Computed values

| formula | space group | system | method | remark | result |
|---|---|---|---|---|---|
| the reaction AlH2(Cp)* → AlH2* + (Cp)* on Al/Ir-terminated IrAl(110) | - | - | harmonic transition-state theory on optB88-vdW//rev-vdW-DF2 | the same calculation in rev-vdW-DF2 missed its lab check on barriers; a bond is so stretched that an adsorbate may be little more than its pieces; an adsorbate's ring lies on the surface, and has nearly left its metal; the barrier may be far too high, as the path may not begin at the reactant's lowest pose | lg(k_fwd/s⁻¹) at 200 °C -3.1; lg(k_fwd/s⁻¹) at 300 °C -0.4; lg(k_fwd/s⁻¹) at 400 °C 1.6 |
| a-AlF3 | - | reaction Al* + pyridine(g) → Al(py)* (py = pyridine) at a top Al atom (originally bonded to 5 F), 1.39 nm² slab cell | RPBE//r2SCAN+rVV10 | not checked against measurements; one site of one small amorphous model | ΔE_rxn for the ligand-uptake step -0.41 eV |
| transition state in the aqueous cleavage of the Si-N bond of Si(NH2)2(OH)-NH2 (a cluster model of silicon nitride) by water (helped by NH3) | - | 3 further explicit waters, etchant at 1 mol/L, direct path with no adduct; at this point: Si-O forms, Si-N breaks and H transfer | B3LYP-D4/C-PCM | - | distance between the central Si and the leaving N 1.932 Å; imaginary frequency (absolute value) 150 1/cm; Si···O distance for the bond being formed 2.358 Å; bond angle between the attacking and departing groups 174 degrees |
| unmodified iridium (111) | - | ordered monolayer of the sulfonic acid C8H18O3S (R-SO3H → RSO3* + ½ H2, R = octyl), packing density 5.24 molecules/nm², 1 per supercell | optB88-vdW on rev-vdW-DF2 geometries | not checked against measurements; a thicker slab probably binds a little more strongly | ΔE_rxn per molecule (vs uncoated surface + gas, negative if favourable) -1.73 eV |
| clean α-Al2O3(0001) slab | - | Br atom (bonded to Br) of intact adsorbed Br2, adsorbate coverage of 0.73 per nm² | r2SCAN ΔSCF on r2SCAN+rVV10 geometries | not checked against measurements; less sure, as electrons probably drifted into a level that the hole pulls down; a charge-transfer final state, so the main line may lie higher | chemical shift ΔE_b of the bromine 3d5/2 binding energy relative to bromine bonded to bromine in Br2 vapour -2.85 eV; screening contribution to the Br 3d5/2 binding energy shift vs. Br bonded to Br in gaseous Br2 -2.27 eV |
| interphase-boundary diffusion of Ca along coincidence-matched Rh(111)/Al-terminated α-Al2O3(0001) | - | coincidence-site match of 3:1 surface cells, θ = 30°, Al2O3 strain -2.2%, -2.2% | PBEsol | the same calculation in r2SCAN missed its lab check; an idealized interface; the cell's two interfaces act on each other across the thin layer | E_seg relative to the most stable bulk Rh site (negative = bound) -2.03 eV |
| trivalent Si center back-bonded to two Si atoms and one O atom near the Si(001)/HfO2 interface | - | 0.6 Å into the Si from interface 2, the lower (001) face of Si against HfO2, total charge 0, reaction: Si• + H2O → Si-OH + H | r2SCAN+rVV10 + transition-state theory with a kT/h prefactor | one path at one site in one model; the released atom ends up bonded, not free; more than one step, with one saddle converged; not checked against measurements | log10(k_rev/s⁻¹) with zero-point energy correction at 125 °C -2.6; log10(k_rev/s⁻¹) with zero-point energy correction at 400 °C 3.9 |
| pseudomorphic Al0.25Ga0.75N/GaN(0001) | - | Ga atom (bonded to 3 N at 1.95 to 2.00 Å; 1.9 Å from the defect's centre; 0.9 Å into the GaN from the interface at the Ga face (0001) of GaN) at an N vacancy (charge 0; spin moment 1 μB; 1.6 Å into the GaN from the interface at the Ga face (0001) of GaN) in a stack | HSE06 | one small model of the interface; the alloy is an ordered stand-in | ground-state IAO charge of Ga 0.62 e |
| hydroxylated anatase TiO2(001), with 4.7 terminal OH per nm² | - | N atom (bonded to 2 C, and to Ti of the surface) of intact adsorbed pyridine, coverage 0.78 per nm² | r2SCAN ΔSCF on r2SCAN+rVV10 geometries | the real surface's full reconstruction is left out | N 1s core ionization energy (relative to the vacuum level of the surface with no adsorbate, calibrated using one experimental peak) 405.00 eV |
| bimolecular gas-phase abstraction step O + SiHCl3 → SiCl3 + OH | - | - | transition-state theory with Eckart tunneling on ωB97M-V//ωB97X-D3(BJ) | - | log10 k at 100 °C (high-pressure limit, k in cm³ molecule⁻¹ s⁻¹) -12.9; log10 k at 200 °C (high-pressure limit, k in cm³ molecule⁻¹ s⁻¹) -12.6; log10 k at 300 °C (high-pressure limit, k in cm³ molecule⁻¹ s⁻¹) -12.5; log10 k at 400 °C (high-pressure limit, k in cm³ molecule⁻¹ s⁻¹) -12.3 |
| GaN (gallium(III) nitride) | - | defect pair of substitutional Li on the Ga site and substitutional Mn on the Ga site, charge 0, spin 1, about Cs symmetry, nucleus: Ga with 4 N at 1.92 to 2.00 Å, 3.18 Å from the atom with the most spin, mean of 2 alike | PBEsol on HSE06 geometries | - | ⁶⁹Ga quadrupolar coupling constant C_Q 24.5 MHz; spin-up minus spin-down electron count in the atom's Voronoi cell 0.013 electrons |
| aqueous cleavage of the Si-N bond of Si(NHSiH3)2F-NHSiH3 (a cluster model of silicon nitride) by acetic acid | - | 3 added explicit waters, c(etchant) = 1 mol/L, along the associative path | ωB97M-V/C-PCM//B3LYP-D4 | this method missed its lab check | Gibbs free energy of the reactant complex relative to the separated reactants at 25 °C 40.5 kJ/mol; Gibbs free energy of the first transition state (Si-O bond formation) relative to the separated reactants at 25 °C 61.9 kJ/mol; Gibbs energy of the addition intermediate at 25 °C measured from the isolated reactants 33.0 kJ/mol; G(TS2) − G(separated reactants) for the Si–N bond-breaking step at 25 °C 42.8 kJ/mol; G_rel of the product complex (25 °C, reference: infinitely separated reactants) -3.7 kJ/mol |
| ferroelectric o-phase (Pca21) HfO2 (001) layer between two grounded W (110) contacts | - | 8 cation planes thick, bcc W strained to fit the film, abrupt single-domain model, polarization counted from cubic fluorite, with 1 O removed for each outermost cation at its top interface, polarized toward the top interface | PBEsol on r2SCAN+rVV10 geometries | not checked against measurements; includes any change in the interface's reconstruction | uncorrected oxygen removal energy at the stoichiometric interface with respect to O2 at 0 K 4.63 eV per O removed |
| hexagonal TaSi2 (tantalum disilicide) | #180 | one O atom captured by the Ta monovacancy, O adjacent to 3 Si | r2SCAN | - | Bader charge on O -1.73 e; V_Bader(O) 11.4 Å³ |
| gas-phase protolysis MgCp2 + N2H4 → Mg(NH2NH)Cp + CpH | - | - | ωB97M-V//ωB97X-D3(BJ) | - | κ_Eckart (highest TS, 100 °C) 1; κ_Eckart (highest TS, 200 °C) 1; κ_Eckart (highest TS, 300 °C) 1; κ_Eckart (highest TS, 400 °C) 1 |
| tetragonal Al3Zr (zirconium trialuminide) | #139 | freestanding 0.71-nm-thick (110)-oriented thin film, D023, 5 atomic planes, Al termination on top and bottom | r2SCAN | - | DOS at E_F 0.487 states/(eV atom) |
| GaP (gallium(III) phosphide) | - | defect pair of substitutional N on the P site and a vacancy on the Ga sublattice, ground-state configuration in each charge state | HSE06 | not checked against measurements | defect level E(-2/-3) − E_v, hydrostatic strain with ΔV/V₀ = -1.5% 1.066 eV; defect level E(-2/-3) − E_v, hydrostatic strain with ΔV/V₀ = +1.5% 1.087 eV; charge transition level ε(-2/-3) relative to the VBM at +2% biaxial strain in the (001) plane, most favorable defect orientation 0.996 eV; (-2/-3) charge transition level above the VBM at -1% strain under uniaxial stress along [110], most favorable defect orientation 1.048 eV; (-2/-3) charge transition level above the VBM at +1% strain under uniaxial stress along [110], most favorable defect orientation 1.060 eV |
| gaseous Si(NH2)(OMe)3 | - | name: aminotrimethoxysilane | CCSD(T)//ωB97X-D3(BJ) | not checked against measurements | IP_vert 9.95 eV; adiabatic ionization energy (AIE) 9.05 eV |
| CuBe | Pm-3m | in tension along [110], other stresses relaxed | r2SCAN | past the first instability in r2SCAN | transverse strain perpendicular to the loading direction and to [001] at 7.5% tensile strain 1.2 %; transverse strain perpendicular to the loading direction and to [001] at 10% tensile strain 1.5 %; transverse strain perpendicular to the loading direction and to [001] at 12.5% tensile strain 1.8 %; transverse strain perpendicular to the loading direction and to [001] at 15% tensile strain 2.0 %; transverse strain perpendicular to the loading direction and to [001] at 17.5% tensile strain 2.1 %; transverse strain perpendicular to the loading direction and to [001] at 20% tensile strain 2.2 % |
| Ge-Ge bond of the germanium cluster model GeH(OH)2-GeH3 undergoing oxidation by H2O2 plus HF in aqueous solution | - | 3 additional explicit water molecules, 1 M preassociated etchant, stepwise oxidation | r2SCAN-D4/SMD//B3LYP-D4 | this method missed its lab check; ωB97M-V's barriers for Ge and SiGe are far above those from measured etch rates | Gibbs energy of activation at 25 °C taken as the largest increase from the reactants or any preceding minimum 91.7 kJ/mol; base-10 logarithm of the per-bond Eyring rate in s⁻¹ at 25 °C and a pre-associated etchant concentration of 1 mol L⁻¹ -3.3 |
| Zr-doped In2O3 (Ia-3, 4.8×10²⁰ cm⁻³, 1.56% of In sites substituted) | - | charge-neutral periodic doping, site bonded to 6 oxygen atoms, cell fixed to the undoped r2SCAN lattice, dopant site symmetry 2, no spin-orbit interaction | TASK on r2SCAN geometries | not checked against measurements; another form is close in energy, and other methods may prefer it | Fermi energy measured from the bottom of the conduction band for rigid filling of the undoped host bands with as many electrons 0.758 eV; g(E_F) of the undoped host in the rigid-band model at equal electron concentration 1.1e+21 per eV per cm³ |
| A-lanthana | - | defect pair of substitutional Sr on the La site and substitutional Y on the La site, net charge -1 e | r2SCAN | - | QTAIM charge of a single O atom 3.4 Å away from the defect centre -1.45 e; QTAIM charge of a single O atom 3.5 Å away from the defect centre -1.45 e; QTAIM charge of a single O atom 4.0 Å away from the defect centre -1.39 e; QTAIM charge of a single O atom 4.1 Å away from the defect centre -1.38 e; QTAIM charge of a single O atom 4.2 Å away from the defect centre -1.38 e; QTAIM charge of a single La atom 4.2 Å away from the defect centre 2.09 e |
| β-Si3N4 | P63/m | C on Si's site next to Ge on Si's site, net spin 1 μB at charge +1 and 0 μB at charge 0, in a metastable form at charge 0 | HSE06 | - | offset ΔQ of the potential energy curve minima for charge states +1 and 0 4.00 amu^½ Å; largest shift in atomic position between the relaxed +1 and 0 charge states 0.68 Å |
| bimolecular gas-phase exchange SiH2I2 + Ga(CH3)3 → SiHI2CH3 + GaH(CH3)2 | - | - | transition-state theory with Eckart tunneling on ωB97M-V//ωB97X-D3(BJ) | not checked against measurements | log10 of the reaction efficiency k/k_coll at 100 °C in the high-pressure limit -18.3; log10 of the reaction efficiency k/k_coll at 200 °C in the high-pressure limit -15.7; log10 of the reaction efficiency k/k_coll at 300 °C in the high-pressure limit -14.0; log10 of the reaction efficiency k/k_coll at 400 °C in the high-pressure limit -12.8 |